Calculated properties

diffusion of the Sc vacancy along the coincidence interface of Al3Sc(111) with Ta-terminated WC-type TaN(0001), 1:4 lattice match, 0° rotation, strains of -1.6% and -1.6% in TaN
functional: r²SCAN
remark: this method missed its lab check; an idealized interface
migration barrier (along [10-1]): 3.38 eV
migration barrier (along [-12-1]): 3.38 eV
migration barrier in the easiest direction minus the bulk's: -0.49 eV
migration barrier in the easiest direction minus the bulk's, plus the segregation energy: -0.25 eV

Ru$_2$Si (Pnma), silicon-on-ruthenium-site plus ruthenium monovacancy pair
functional: PBEsol
remark: the same calculation in r2SCAN missed its lab check on diffusion in compounds; a lower path may exist
migration barrier (along a): 1.67 eV
activation energy of diffusion, formation plus migration (along a, stoichiometric crystal at 300 °C): 4.07 eV
migration barrier (along b): 1.48 eV
activation energy of diffusion, formation plus migration (along b, stoichiometric crystal at 300 °C): 3.89 eV
migration barrier counted from the lowest metastable state on its path (along b): 1.20 eV
migration barrier (along c): 1.67 eV

Re (P6$_3$/mmc), vacancy-mediated migration of titanium, substitutional on the Re site, paired with V_Re
functional: RPBE on r2SCAN geometries
remark: not checked against measurements
migration barrier (in all three dimensions): 1.57 eV
top of the highest hop in which the guest moves (above the lowest guest-vacancy pair): 0.24 eV
solute-vacancy binding energy (positive if they attract): 0.22 eV

diffusion of the Si vacancy along the coincidence interface of tetragonal MoSi2(110) with Ta-terminated WC-type TaN(0001), 4:9 lattice match, 0.1° rotation, strains of 2.8% and 2.5% in TaN
functional: PBEsol
remark: the same calculation in r2SCAN missed its lab check; an idealized interface
migration barrier (along [-111]): 1.22 eV
migration barrier (in the plane, perpendicular to [-111]): 1.47 eV
migration barrier in the easiest direction minus the bulk's: 0.64 eV
migration barrier in the easiest direction minus the bulk's, plus the segregation energy: -1.17 eV

NiAl (Pm$\bar{3}$m), vacancy-mediated migration of zinc, substitutional on the Ni site, paired with V_Ni
functional: PBEsol on r2SCAN geometries
remark: not checked against measurements; an upper bound; activation energies built on it missed their lab check
migration barrier (in all three dimensions): 2.71 eV
top of the highest hop in which the guest moves (above the lowest guest-vacancy pair): 1.35 eV

CuAl2 (I4/mcm), Hf migration by the vacancy mechanism, on Al's site, paired with a vacancy of Al
functional: RPBE on r2SCAN geometries
remark: not checked against measurements; activation energies built on it missed their lab check
migration barrier (within the (110) plane): 1.59 eV
upper bound on the migration barrier (in all three dimensions): 2.62 eV
top of the highest hop in which the guest moves (above the lowest guest-vacancy pair): 1.56 eV

ScAl (Pm$\bar{3}$m), aluminum monovacancy (VAl)
functional: RPBE
remark: the same calculation in r2SCAN missed its lab check on diffusion in compounds
migration barrier: 1.76 eV
activation energy of diffusion, formation plus migration (stoichiometric crystal at 300 °C): 2.55 eV

wurtzite GaN (P6$_3$mc), argon interstitial migration, path: the lowest for long-range travel within one plane, charge 0
functional: HSE06
remark: not checked against measurements
migration barrier: 1.20 eV
migration volume (positive if pressure raises the barrier): 1.2 Å³
slope of the migration barrier with tensile biaxial strain in the (001) plane: -236 meV/%
slope of the migration barrier with tensile strain under uniaxial stress along [100] (minimum over orientations): -85 meV/%
slope of the migration barrier with tensile strain under uniaxial stress along [100] (maximum over orientations): -70 meV/%

body-centered cubic Nb, V$_{Nb}$ migration, path: a nearest-neighbour hop
functional: r²SCAN
remark: an unconfirmed saddle
migration barrier: 0.38 eV

TiSi2 (Fddd), Ge migration by the vacancy mechanism, on Si's site, paired with a vacancy of Si, axes a < b < c
functional: r²SCAN
remark: not checked against measurements; activation energies built on it missed their lab check
migration barrier (within the (001) plane): 0.56 eV
upper bound on the migration barrier (in all three dimensions): 0.80 eV
top of the highest hop in which the guest moves (above the lowest guest-vacancy pair): 0.37 eV

Al$_5$Mo (R$\bar{3}$c), V_Al-V_Mo divacancy
functional: RPBE
remark: the same calculation in r2SCAN missed its lab check on diffusion in compounds; a lower path may exist
migration barrier (in the basal plane): 3.39 eV
activation energy of diffusion, formation plus migration (in the basal plane, stoichiometric crystal at 300 °C): 5.11 eV

sapphire (Al$_2$O$_3$), arsenic interstitial migration, path: the lowest for long-range travel, charge -1
functional: r²SCAN
remark: not checked against measurements
migration barrier: 1.31 eV
migration volume (positive if pressure raises the barrier): 6.4 Å³
slope of the migration barrier with tensile biaxial strain in the (001) plane: 20 meV/%
slope of the migration barrier with tensile strain under uniaxial stress along [100] (minimum over orientations): -12 meV/%
slope of the migration barrier with tensile strain under uniaxial stress along [100] (maximum over orientations): 42 meV/%

NbSi2 (P6222), Nb on Si's site paired with one Si vacancy
functional: PBEsol
remark: the same calculation in r2SCAN missed its lab check on diffusion in compounds
migration barrier (along c): 1.70 eV
activation energy of diffusion, formation plus migration (along c, stoichiometric crystal at 300 °C): 6.05 eV

Ti$_5$Si$_3$ (P6$_3$/mcm), ruthenium interstitial migration
functional: RPBE on r2SCAN geometries
remark: not checked against measurements
migration barrier (along [001]): 0.38 eV
migration barrier (in all three dimensions): 2.92 eV
solution energy at the highest saddle (against bulk Ru): 1.48 eV

monoclinic HfO2 (P21/c), Zr migration by the interstitial mechanism, path: the lowest for long-range travel along one line, charge +2
functional: PBEsol
remark: not checked against measurements
migration barrier: 2.23 eV

CoSi$_2$ (Fm$\bar{3}$m), germanium interstitial migration
functional: RPBE on r2SCAN geometries
remark: not checked against measurements; a lower, disordered structure isn't counted
migration barrier (in all three dimensions): 2.65 eV
solution energy at the highest saddle (against bulk Ge): 4.62 eV